First-principles data

CdPb4Se2Te3 [Cm, no. 8], I at the Se position (next to 3 Cd and 3 Pb), 1 out of 6; DFT-HSE06; calculated largest energy gap near the Fermi level: 1.017 eV; calculated energy separation between the highest filled and lowest empty states: 0.000 eV
(001) Ni4Ru surface [Immm, no. 71], 18.6 Å thick layer; DFT-PBEsol; surface energy σ: 2.56 J m⁻²